Computed values

| Formula | Space group | Case | Theory | Remark | Fermi level above EV at which the stable charge state changes between +1 and 0, for a hydrostatic volume change of -1.5% [eV] | Fermi level above EV at which the stable charge state changes between +1 and 0, for a hydrostatic volume change of +1.5% [eV] | Defect level E(+1/0) − Ev, (001) biaxial strain of -2% [eV] | (+1/0) charge transition level above the VBM at -1% strain under uniaxial stress along [100], most favorable defect orientation [eV] | (+1/0) charge transition level above the VBM at +1% strain under uniaxial stress along [100], most favorable defect orientation [eV] |
|---|---|---|---|---|---|---|---|---|---|
| wurtzite GaN | P63mc | Cd on Ga's site next to interstitial Li, in its lowest form at each charge | DFT-HSE06 | not checked against measurements | 0.075 | 0.085 | 0.071 | 0.049 | 0.061 |